DFT results

Task: estimate the r2SCAN result for interstitial Zn near the a-SiO<sub>2</sub>/a-InGaZnO<sub>4</sub> interface (model 2) (6.6 Å into the amorphous InGaZnO4 from interface 2, bonded to 4 O at charge +2) (remark: one site in one model; shallow levels aren't counted; includes a wider rearrangement of the stack; the defect moves or rebonds away from this site).
Answer: charge state stable throughout the band gap of amorphous InGaZnO<sub>4</sub> 2 e

Q: What does HISS give for germanium substituting for gallium near the interface of amorphous HfO<sub>2</sub> on amorphous InGaZnO<sub>4</sub> (2.9 Å into the amorphous InGaZnO4 from interface 1) (remark: one site in one model; shallow levels aren't counted)?
A: The charge state stable throughout the band gap of amorphous InGaZnO<sub>4</sub> is 1 e.